Computed values

tetragonal AgInGeS₄ [I4̄, no. 82] was studied in hybrid DFT (HSE06), where its volume equals 25.1 Å³ per atom. Within PBEsol+D3(BJ), tetragonal Sr₄CaZn [P4/mmm, no. 123] ((001) biaxial strain, ε = -2.4%) is found to have a density of states within about 0.2 eV of the Fermi level of 1.149 states/eV per atom. Within PET-MAD-S 1.6 (machine-learned potential), tetragonal LaAg₂Al₂ [I4/mmm, no. 139] (remark: doubtful: it relaxed to a cell whose proportions differ from the given one's by over 8%) is found to have a lowest optical phonon at the zone centre (negative if imaginary) of 84.09 cm⁻¹. Within PET-OMat-S (machine-learned potential), K2CdGeSe3S [Cmc21] is found to have a bulk modulus of 20 GPa.